ZrTaSTe3 (P3m1, #156) by RPA@r2SCAN → formation energy -0.82 eV atom⁻¹
Mo2NbSnS8 (Amm2, #38) by r2SCAN+D3(BJ) (remark: doubtful: it includes the strain energy of another functional's geometry) → formation energy -0.72 eV atom⁻¹
SiO2 (I4_1/amd, #141), optimized from the anatase prototype by optB86b-vdW (remark: doubtful: it includes the strain energy of another functional's geometry) → formation energy -2.79 eV atom⁻¹; vs observed: SiO2 (low-temperature quartz, P3121): formation enthalpy -3.149 eV/atom (298 K)
GaAlB2As4 (Imm2, #44) by hybrid DFT (HSE06) → formation energy -0.09 eV atom⁻¹
Hf2NbTe6 (C2/m, #12) by rVV10 → formation energy -0.59 eV atom⁻¹
YZnSn (P6_3/mmc, #194) by DFT (PBEsol) → formation energy -0.60 eV atom⁻¹
Li6Si (R-3m) by SevenNet-l3i5 (machine-learned potential) → formation energy -0.14 eV atom⁻¹
Ba5Sb2OSe (P4/mmm, #123) by MS1 → formation energy -1.72 eV atom⁻¹
K2GeClBr5 (I4mm, #107) by DFT (r2SCAN) → formation energy -1.38 eV atom⁻¹
Sr2HfNbO6 (P4/mmm) by DFT (r2SCAN) → formation energy -3.41 eV atom⁻¹
Sc4PdPtAl2 (Pmm2, #25) by DFT (PBEsol) → formation energy -0.71 eV atom⁻¹
C4H6N2Se3 (P2_1/c, #14) by PBEsol+D3(BJ) (remark: doubtful: it includes the strain energy of another functional's geometry) → formation energy 0.11 eV atom⁻¹